DFT results

Crystal & Method & Result \\
\hline
gas-phase silylation Ru(CH3)Cp(CO)2 + SiH4 → Ru(SiH3)Cp(CO)2 + CH4 & ωB97X-D3(BJ) & length of the newly formed Ru–Si bond in the first product 2.36 Å; Ru–Si Mayer bond order in the first product (new bond) 0.90; net atomic charge of Ru in the first product by Hirshfeld partitioning 0.25 e; r(H–C) for the bond formed in the second product 1.10 Å; Mayer bond order of the second product's new hydrogen–carbon bond 1.00 \\
the gas-phase silylation RuCl2(CO)3 + Si2H6 → Ru(SiH3)Cl(CO)3 + SiH3Cl & ωB97X-D3(BJ) & length of the newly formed Ru–Si bond in the first product 2.33 Å; Ru–Si Mayer bond order in the first product (new bond) 1.00; net atomic charge of Ru in the first product by Hirshfeld partitioning 0.23 e; r(Si–Cl) for the bond formed in the second product 2.05 Å; Mayer bond order of the second product's new silicon–chlorine bond 1.13; Hirshfeld atomic charge of Si in the second reaction product 0.34 e \\